First-principles data

ordered HgSe0.5S0.5 [Cm] | MACE-MPA-0 (machine-learned potential) | transverse speed of sound in a polycrystal 1.320 km/s | elastic Debye temperature 144.0 K
CuGeO3, Li substituting for Cu in a sheet, 1 in 6 | BLYP | net spin moment of the cell 4 μB | largest spin moment on one atom 0.565 μB
Li2O [Pnma], (010) surface, 4.6 Å film | HSE06 hybrid DFT | mean distance to the nearest neighbour 1.810 Å | distance between the film's outermost nuclei 4.133 Å | shortest distance between two atoms 1.759 Å
rutile VO2 [P42/mnm], Se substituting for O, 12.5% Se | HSE06 hybrid DFT | net spin moment of the cell 4 μB | largest spin moment on one atom 1.119 μB
U2PN2 [P-3m1], arsenic dopant on a phosphorus site, 1 in 6 | PET-OMat-S (machine-learned potential) | substitution energy 0.45 eV
BaPtZn3 [I4mm], neutral platinum vacancy, 25-atom cell, from the pure elements | r2SCAN meta-GGA | defect formation energy 1.92 eV
H2MnP2O7 [C2/c] | TASK | largest spin moment on one atom 4.683 μB
Cr2Pd3Pt3 [Fmmm] | HSE06 hybrid DFT | calculated band gap 0.00 eV
Ca2MgCo2 [C2/m] | r2SCAN meta-GGA (remark: doubtful: it relaxed to a cell whose proportions differ from the given one's by over 8%) | density of states within about 0.4 eV of the Fermi level 0.738 states/eV per atom | spin polarisation near the Fermi level -29.01 % | shear modulus (Hill average) 26.92 GPa | Young's modulus (Hill average) 67.58 GPa | largest spin moment on one atom 1.790 μB | Poisson's ratio (Hill average) 0.255
SnPt4Se10 [P-3m1], neutral selenium vacancy (site 4 of 5), 45-atom cell | r2SCAN+D3(BJ) | density of states within about 0.4 eV of the Fermi level 0.206 states/eV per atom
N2H3I3 [P21/m], neutral iodine vacancy (site 2 of 3), 32-atom cell | rVV10 (remark: doubtful: the cell isn't fully relaxed) | net spin moment of the cell 1 μB | largest spin moment on one atom 0.522 μB
Ca2Pt4CuSi3 [P-4m2], neutral calcium-on-silicon antisite defect (4-fold site), 30-atom cell | DFT (PBEsol) | density of states within about 0.4 eV of the Fermi level 0.465 states/eV per atom
KAs [P212121], (001) face, 5.8 Å film | r2SCAN+D3(BJ) | electron affinity 0.85 eV
GeSi2 [Pm], neutral silicon vacancy (site 1 of 8), 24-atom cell, Si-rich | PET-OMat-S (machine-learned potential) | defect formation energy 3.34 eV
RuPtZnAl [F-43m], (110) face, 4.2 Å film | DFT (PBEsol) | work function 4.83 eV
Pd2CuAl3 [P-3m1], (11-20) face, 4.3 Å film | DFT-LDA (remark: doubtful: it includes the strain energy of another functional's geometry) | surface energy 1.47 J/m2
ordered HfS1.5Se0.5, two-dimensional crystal | HSE03 | electron affinity 5.09 eV
Y5Ge3O [P63/mcm], lutetium dopant on an yttrium site (8-fold site), 1 in 20 | r2SCAN meta-GGA | density of states within about 0.4 eV of the Fermi level 0.378 states/eV per atom
Y2SnC [R-3m], (11-20) surface, 3.6 Å film | r2SCAN meta-GGA | surface energy 1.08 J/m2
V7Sn [I4/mmm], (100) face, 6.4 Å film | HSE06 hybrid DFT | work function 4.61 eV
Ti2TaSi6 [C222] | PET-OMAD-S (machine-learned potential) | volume 14.0 Å³/atom
TaNb2Ge6 [C222], (001) face, 20.2 Å film | HSE06 hybrid DFT | density of states within about 0.2 eV of the Fermi level 0.427 states/eV per atom
Fe4AlSi3 [P4/mmm], neutral silicon vacancy (site 2 of 3), 32-atom cell | HSEsol | density of states within about 0.4 eV of the Fermi level 0.328 states/eV per atom
KCuO2 [Cmcm], (100) face, 8.9 Å film | GAM | electron affinity 3.24 eV